Computed values

chalcopyrite ZnGeP2, (110) face, 7.8 Å thick film / GGA-PBEsol / CBM depth below vacuum: 4.7 eV; vs lab value: ZnGeP2 (I-42d): electron affinity = 3.58 eV
NaCuO2 in C2/m, (010) face, 4.2 Å thick film / GGA-PBE / surface energy γ: 2.0 J m-2
CaBaZr2O6 in Amm2 / GGA-PBEsol / average volume per atom: 14 Å3/atom
In2Sn in C2/m, (010) face, 5.0 Å thick film / GGA-PBEsol / surface energy γ: 0.5 J m-2
In2Ga4P5As in Pm, neutral Ga-on-In antisite (next to 2 As and 2 P), 24-atom cell / GGA-PBEsol / mean radial displacement of the defect's first coordination shell (positive outward): -0.120 Å / maximum host-atom displacement: 0.154 Å
B2 MgSc in Pm-3m / r²SCAN+rVV10 / E_form: -0.1 eV per atom
InBAsP in Pmn21, (100) face, 5.5 Å thick film / GGA-PBEsol / IP: 5.1 eV
YScInN3 in Imm2 / GGA-PBEsol / lattice constant a: 3.310 Å / unit-cell parameter b: 4.695 Å / c lattice constant: 9.824 Å / density: 6.325 g/cm3 / mean nearest-neighbour (NN) spacing: 2.286 Å / average distance d_avg from In to the 6 nearest atoms: 2.361 Å